DFT results

monoclinic HfO2 (space group P21/c), interstitial Ru, charge +2, spin 1, about Ci symmetry, nucleus: Ru with 4 O at 2.00 Å and 2 Hf at 2.56 to 2.57 Å, part of the defect and with the most spin by PBEsol on HSE06 geometries (remark: the ground state is unsure) → Voronoi spin population of the atom 1.493 electrons
SnO2 (P42/mnm) with Si on 4.17% of the Sn sites (1.1×10²¹ cm⁻³), periodic array of neutral dopants, at the undoped r2SCAN lattice, no spin-orbit coupling by TASK on r2SCAN geometries (remark: not checked against measurements) → doping-induced shift of the lowest VBM-derived level -0.271 eV, spectral weight w of the lowest-lying state split from the VB edge 13 %, doping shift ΔEv of the second-lowest-energy component of the split VB edge 0.172 eV, SW of the 2nd-lowest VBM sublevel 83 %
a-SiO2 (4.1 OH/nm²), bis(diethylamino)silane adsorbed, surface cell area 1.45 nm², p = 10 Pa by transition-state theory on optB88-vdW//r2SCAN+rVV10 (remark: not checked against measurements; one patch of a glass that a learned potential made; the reference surface relaxed to a lower form; the slab has a lower form) → common logarithm of the fraction of sites occupied by the intact molecule at equilibrium at 250 °C, disregarding reactions -2.1
zinc telluride (space group F-43m, No. 216), 1/6[11-2](111) slip, slip between the narrowly spaced planes (glide set), 2×10²⁰ valence-band holes per cubic centimetre by r²SCAN → magnitude of the slip vector 2.496 angstrom
gaseous RuF2Cl, name: chlorodifluororuthenium by ωB97M-V//ωB97X-D3(BJ) → ruthenium 4d content of the orbital containing the added electron in the relaxed negative ion 81 %, ruthenium 5s content of the orbital containing the added electron in the relaxed negative ion 13 %, root-mean-square (RMS) radius of the orbital occupied by the extra electron in the geometry-optimized anion 1.2 angstrom
F_O in amorphous In-Ga-Zn-O (In:Ga:Zn = 1:4:1), O site originally coordinated by two Zn (1.96, 1.98 Å), one Ga (2.02 Å) and one In (2.17 Å) by r²SCAN (remark: a learned potential made the glass; not checked against measurements; one site in one model) → reaction energy for filling the oxygen vacancy with ½F2 (charge state 0 → +1, Fermi level at the CBM, negative if favorable) -4.82 eV, reaction energy for filling the oxygen vacancy with ½F2 (charge state +2 → +1, Fermi level at the CBM, negative if favorable) -4.67 eV
Al3Ni (space group Pnma, No. 62), N_i defect by PBEsol + defect scattering theory (remark: not checked against measurements) → direction-averaged residual resistivity per atomic percent in the dilute limit 27.9 μΩ cm per at.%
(CH3)3CN/t-WSi2(112), Si-terminated surface, slab area 1.24 × 10⁻¹⁴ cm² per cell by RPBE//rev-vdW-DF2 (remark: not checked against measurements; the surface itself rearranges; may be far too high, as forms that rebuild the surface were set aside) → adlayer energy of formation normalized per adsorbate, 4.8 adsorbates per nm², reference gases CH4, NH3 and H2 5.22 eV
pristine amorphous Al2O3, reaction SiMe3(NMe2) → SiC4H12N* + CH3* (SiMe3(NMe2) = (dimethylamino)trimethylsilane), surface cell area 1.11 nm², p = 10 Pa by transition-state theory on HSE06-D3(BJ)//r2SCAN+rVV10 (remark: r2SCAN+rVV10 missed its lab check on sticking probabilities; one patch of a glass that a learned potential made; with estimated vibrations) → Arrhenius Ea of the reaction from the adsorbed state at 250 °C 0.90 eV, log10(k/s⁻¹) from the adsorbed state at 250 °C 3.4, log10(k_−1/s⁻¹) for the reverse step at 250 °C -4.4, log10 of the reactive sticking coefficient at 250 °C 0.0
zincblende indium phosphide, vanadium on the In site, each chemical potential set to the energy per atom of the pure element by r2SCAN+rVV10 with HSE06 band edges (remark: not checked against measurements) → formation energy with the Fermi level at midgap 0.33 eV, stable charge state q at midgap EF 0.00 e
Ge-Ge bond cleavage by HF in the germanium cluster model Ge(GeH3)(OH)2-GeH3 in water, 3 additional explicit water molecules, 1 M etchant, associative mechanism by PBE0-D3(BJ)/SMD//B3LYP-D4 (remark: this method missed its lab check; ωB97M-V's barriers for Ge and SiGe are far above those from measured etch rates) → largest free energy barrier at 25 °C measured from the reactants or any preceding minimum 127.1 kJ/mol, log10 of the reaction rate per bond in 1/s from the Eyring equation at 25 °C with 1 M etchant -9.5
Al3Hf (space group I4/mmm, No. 139), N_Al defect, D0_22-ordered, aluminum site at Wyckoff 2b by RPBE (remark: not checked against measurements) → formation energy relative to the most stable N site in the extreme Al-rich limit, where a native defect has zero formation energy 1.30 eV, formation energy relative to the most stable N site in the extreme Hf-rich limit, where a native defect has zero formation energy 0.58 eV, formation energy relative to the most stable N site, at the midpoint of the chemical potential range 0.94 eV
diamond (carbon), O_C defect, charge +1, spin 1/2, about C3v symmetry, nucleus: C with 4 C at 1.53 to 1.55 Å, 2.32 Å from the atom with the most spin, mean of 3 alike by DD-PBE0 on HSE06 geometries → isotropic ¹³C hyperfine coupling constant 38.4 MHz, dipolar part of the ¹³C hyperfine interaction, (A∥ − A_iso)/2 4.60 MHz, Voronoi spin population of the atom 0.038 electrons
the gas-phase dissociative electron attachment e⁻ + Si(CH2Ph)Cl3 → Si(CH2Ph)Cl2⁻ + Cl by B2GP-PLYP-D3(BJ)//ωB97X-D3(BJ) (remark: not checked against measurements) → minimum energy thermochemically required for the reaction at 0 K 2.36 eV
clean 2-layer Ge/Si(001)-2×1, reaction Si2H6(g) → SiH3* + SiH3* (dissociative adsorption; the two halves go to neighbouring atoms of two dimers in one row) at whichever two nearby dimer atoms give the lowest path (bare Ge and bare Ge), slab model with a 2.36 nm² lateral cell by RPBE//r2SCAN+rVV10 (remark: r2SCAN+rVV10 missed its lab check on barriers) → activation energy with respect to the adsorbed reactant 0.95 eV, saddle-point energy relative to the separated reactants 1.17 eV, reverse activation energy 1.87 eV, max(Ej − Ei) over all states i and later states j of the reaction path 1.17 eV
gaseous GaMe2(dmp), name: (3-dimethylaminopropyl)dimethylgallium by binary-encounter-Bethe (BEB) theory on Hartree-Fock orbitals with an ωB97M-V threshold (remark: not checked against measurements) → total cross section for ionization by electron impact at 10 eV 0.359 Å², total cross section for ionization by electron impact at 12 eV 1.09 Å², total cross section for ionization by electron impact at 15 eV 3.03 Å², total cross section for ionization by electron impact at 20 eV 8.19 Å², total cross section for ionization by electron impact at 30 eV 15.9 Å², total cross section for ionization by electron impact at 50 eV 22.6 Å²
the transition state of the gas-phase ligand exchange MoF6 + SiH3N(CH3)2 → Mo(N(CH3)2)F5 + SiH3F, singlet path by ωB97X-D3(BJ) → bond-breaking Mo···F distance 2.17 angstrom, Mayer bond order of the scissile molybdenum–fluorine bond 0.41, bond-breaking Si···N distance 2.03 angstrom, Mayer bond order of the scissile silicon–nitrogen bond 0.55, incipient Mo–N bond distance 2.15 angstrom, Mayer's bond order for the nascent molybdenum-nitrogen bond 0.77
lone iridium adatom at a B step on Ir(111) whose edge has tin in every second site by r2SCAN+rVV10 (remark: this method missed its lab check on metal adatoms; the program warned about an electronic state; the added element's arrangement is assumed; one such structure, met by chance) → adsorption energy of the atom from vacuum, after it has incorporated into or reconstructed the surface -7.650 eV
near-interface Ge dangling bond with two O and one Ge back-bonds at GeO2 on Ge(001) (model 2), 1.1 Å into the amorphous GeO2 from interface 1, total charge 0, reaction: Ge• + H2O → Ge-OH + H by HSE (remark: one path at one site in one model; the released atom ends up bonded, not free; an end point may not be fully relaxed; may include a change elsewhere in the stack; the path dips below its start; not checked against measurements) → initial-state energy relative to the isolated neutral dangling bond and gas-phase H2O 0.08 eV
diamond-cubic Ge (space group Fd-3m), O on Ge's site, in the growth that favours it most, with chemical potentials relative to the elements of -2.73 eV for O and 0 eV for Ge by r2SCAN with HSE06 band edges (remark: an unsure finite-size correction; the defect may not keep this charge in a larger cell; not checked against measurements) → E_form at the VBM (q = -3) 5.19 eV, E_form at the VBM (q = -4) 6.41 eV
tantalum nitride (space group P-6m2, No. 187), vacancy-mediated migration of Cu, N sublattice, paired with V_N, rich limits at the elemental references or the onset of spontaneous vacancy formation, other compounds not considered by RPBE on r2SCAN geometries (remark: the same calculation in r2SCAN missed its lab check; may not be converged with the cell's size; diffusion in real samples may be far faster) → diffusion activation energy at the equilibrium vacancy concentration under Ta-rich conditions 4.41 eV, diffusion activation energy at the equilibrium vacancy concentration under N-rich conditions 6.30 eV
H3PO4-assisted water attack on Si(SiH3)3–F (molecular model of halogen-etched silicon) with Si–F bond rupture in aqueous solution, direct mechanism with no adduct intermediate, 3 additional explicit waters, etchant concentration 1 mol/L by ωB97M-V/C-PCM//B3LYP-D4 (remark: this method missed its lab check) → largest free energy barrier at 25 °C measured from the reactants or any preceding minimum 83.2 kJ/mol, log10 of the reaction rate per bond in 1/s from the Eyring equation at 25 °C with 1 M etchant -1.8
reaction 2 Al(CH3CH(CH2)CH3)3(g) + Ni(acac)2(g) → Ni(s) + 2 Al(CH3CH(CH2)CH3)2(acac)(g) + 2 CH3C(CH2)CH3(g) + H2(g), acac: acetylacetonate by CCSD(T) with measured sublimation enthalpies → ΔH(298 K) of reaction -3.23 eV
single adatom of Cu on Mo(110) with one quarter of its top-layer sites taken by Ga by RPBE (remark: not checked against measurements; the added element's arrangement is assumed) → activation energy for adatom hopping along the easiest direction 0.432 eV, exchange diffusion barrier with a surface atom 0.972 eV